DFT results

[PBEsol] SrCaZnBi₂ [Cmc2₁]: enthalpy of formation = -0.71 eV per atom
[MACE-MPA-0+D3(BJ) (machine-learned potential)] BeCuP [F4̄3m]: bulk modulus K = 134 GPa
[HSEsol] α-VIr [Cmmm], uniaxially strained by -1.5% along [100], zero transverse strain: computed E_gap = 0.00 eV
[PBEsol] AgAu₂Cu₉ [P3̄m1]: enthalpy of formation = 0.00 eV per atom
[PET-MAD-S 1.6 (machine-learned potential)] ordered Zr₀.₅Ti₀.₅PdCuAl [P4̄m2]: second-order elastic constant C44 = 64.87 GPa, Poisson's ratio (Voigt–Reuss–Hill average) = 0.355, polycrystalline longitudinal sound velocity = 5.286 km s⁻¹, polycrystalline transverse sound velocity = 2.507 km s⁻¹, Debye temperature (elastic) = 340.4 K
[PBEsol] ScGaCO [P6₃mc]: lowest optical phonon frequency at Γ (imaginary shown as negative) = 88.99 1/cm, average high-frequency dielectric constant = 8.336, directionally averaged long-wavelength refractive index = 2.887, linear birefringence (e-ray index minus o-ray index) = -0.355
[r2SCAN] SrAu₂As₂ [I4/mmm]: average DOS within approximately ±0.2 eV of the Fermi level = 0.316 states/eV per atom
[PBEsol] BeHg₂Zn₂S₅ [R3m]: second-order elastic constant C13 = 51.19 GPa, second-order elastic constant C33 = 146.6 GPa, second-order elastic constant C44 = 24.73 GPa, Poisson's ratio (Voigt–Reuss–Hill average) = 0.337, polycrystalline longitudinal sound velocity = 4.282 km s⁻¹, polycrystalline transverse sound velocity = 2.124 km s⁻¹
[r²SCAN+D4] Ba₂SeH₂ [P3̄m1]: V/N = 27.2 Å³/atom
[HSE06] Mg₂ScZn [F4̄3m]: average DOS within approximately ±0.2 eV of the Fermi level = 0.360 states/eV per atom, Fermi-surface average of v_F = 7.365 10⁵ m/s
[AM05] CsNaMoCl₆ [P312], (0001) plane strained biaxially by +2.4%: average DOS within approximately ±0.2 eV of the Fermi level = 0.843 states/eV per atom, DOS spin polarization near E_F = 100 %, maximum atom-resolved spin moment = 1.310 Bohr magnetons
[r2SCAN] Ag₂CuPSe₄ [I4̄]: computed E_gap = 0.64 eV